DFT results

Ag₄AlGa₃Se₈ (space group No. 1) by DFT-HSE06 → hole eff. mass (directional harmonic avg.) 0.370 m_0, mixing enthalpy with respect to Pna21 AgAlSe₂ and Pna21 AgGaSe₂ 0.566 meV per atom
Ba₂Sc₂O₅ (space group No. 123), Ti_Sc center, 1/8 substitution by optB88-vdW (remark: doubtful) → total magnetization of the cell 0.179 μB, highest spin magnetic moment among all atomic sites 0.020 μB
Ca₆PtO₈ (space group No. 225) by DFT-PBEsol → lattice constant a 9.410 angstrom
La₁₀Ge₃As₃ (space group No. 157), neutral Va_La center (next to 3 As, 3 Ge and 8 La), 48-atom host supercell, chemical potentials taken from the elemental phases by PET-OMAD-S (machine-learned potential) → defect formation energy 0.82 eV
NbAu₂ (space group No. 139) by PET-OMat-S (machine-learned potential) → elastic modulus C44 59.13 GPa, Poisson's ratio (Voigt–Reuss–Hill average) 0.356, vL (polycrystal) 3.752 km/s, transverse elastic wave velocity in the polycrystal 1.772 km/s, Debye temperature derived from elastic moduli 227.2 K
Cr₄TiSe₈ (space group No. 164), Bi_Se center (4-fold site), 1/16 substitution by rMS-RPBEl (remark: doubtful: it includes the strain energy of another functional's geometry) → energy of substitution 1.56 eV
ordered W₁.₅Mo₁.₅Pt (space group No. 99), Pd_Pt center (next to 4 Mo and 8 W), 1/8 substitution by DFT-PBEsol → energy of substitution 0.80 eV
ZrSnS₂Te₂ (space group No. 6), isolated sheet, layer number N = 1 by DFT (LDA) (remark: doubtful) → E_vac − EF 5.61 eV
Au₂Cu (space group No. 139), (001) slab, 11.4 Å thick film by HSEsol+SOC (remark: doubtful) → DOS within ~0.2 eV of EF 0.242 states/eV per atom
ordered Ge₀.₃₇₅Si₀.₆₂₅ (space group No. 10), P_Si center (site 3 of 5), 1/20 substitution by DFT (LDA) → calculated HOMO-LUMO gap 0.000 eV
InGa2As2Sb (space group I-4m2), Mg substituting for Ga, 1 in 10 by TM (remark: doubtful: it includes the strain energy of another functional's geometry) → energy of substitution 0.08 eV
Ni₂AgSn₄ (space group No. 166), Cu_Ni center, 1/8 substitution by DFT-r2SCAN → DOS within ~0.4 eV of EF 0.352 states/eV per atom
AuCu₂Zn (space group No. 47), (110) slab, 13.1 Å thick film by DFT-PBEsol → E_vac − EF 4.96 eV
Na2LiCoH6 (space group Fm-3m) by DFT-HSE06 → calculated band gap Eg 4.60 eV
Hf6AgSb2, (10-10) film, about 13 Å thick (on the ordered crystal's own axes), with Ti for the outermost Hf by DFT-HSE06 → calculated band gap Eg 0.00 eV
Mo₆PtAl (space group No. 115), neutral Mo_Al center, periodic cell with 32 atoms by DFT-r2SCAN → average nearest-neighbor outward relaxation at the defect site 0.018 angstrom, maximum atomic displacement in the host lattice 0.043 angstrom
corundum-type vanadium trioxide, (101̄1) slab, 7.9 Å thick film by DFT-PBEsol → net spin moment 0.07 μB per atom
ZrCr₂Al₄ (space group No. 139), neutral Cr_Al center, periodic cell with 28 atoms by DFT-PBEsol → DOS within ~0.4 eV of EF 0.711 states/eV per atom
ordered Sb₃Te₀.₅Se₁.₅ (space group No. 6) by DFT-PBEsol → DOS within ~0.4 eV of EF 0.448 states/eV per atom, mixing enthalpy with respect to R3̄m Sb₃Te₂ and R3̄m Sb₃Se₂ 4.429 meV per atom
MgMn₂Zn₃Se₆ (space group No. 189) by DFT-PBEsol → net spin moment 0.83 μB per atom
Hf₂Ru (space group No. 123), (101) slab, 12.3 Å thick film by HSEsol → E_vac − EF 3.84 eV
NbTi2C3 (space group P-3m1), (10-10) surface, 8.0 Å film by DFT-PBEsol → surface energy σ 3.98 J m-2
Y₈IrZn₂ (space group No. 12), (110) slab, 4.8 Å thick film by DFT-HSE06 → E_vac − EF 2.88 eV
strontium orthogermanate (space group No. 11), neutral Fᵢ center, periodic cell with 28 atoms by mBJ → total magnetization of the cell 1 μB, highest spin magnetic moment among all atomic sites 0.600 μB
ordered In₀.₂₅Al₀.₇₅Sb (space group No. 160), (112̄0) slab, 6.6 Å thick film by DFT-r2SCAN → surface energy σ 0.61 J m-2
Ti2MnFePt2Ga2 (space group P-4m2) by DFT-r2SCAN → lattice constant a 4.302 angstrom, cell parameter along the c axis 6.268 angstrom
Au₄Cu₄In (space group No. 87), (100) slab, 4.0 Å thick film by DFT-r2SCAN → surface energy σ 1.24 J m-2
Ta₂Co (space group No. 140), (100) slab, 12.1 Å thick film by DFT-HSE06 → DOS within ~0.2 eV of EF 0.671 states/eV per atom
BiInSb₂Se₆ (space group No. 8), isolated sheet, 2 monolayers by rVV10 (remark: doubtful) → VBM depth below vacuum 5.51 eV
Co₃NiCu₂ (space group No. 6) by DFT-HSE06 → calculated band gap Eg 0.00 eV
ordered Mg₀.₂Zn₀.₈Zr (space group No. 123) by DFT-PBEsol → DOS within ~0.2 eV of EF 0.429 states/eV per atom, VRH shear modulus G 42.28 GPa, E_Hill 111.7 GPa, elastic modulus C11 138.1 GPa, elastic modulus C12 89.23 GPa, elastic modulus C13 91.82 GPa
NaCrSe2 (space group R3m), (11-20) surface, 5.6 Å film by DFT (LDA) → E_vac − EF 4.26 eV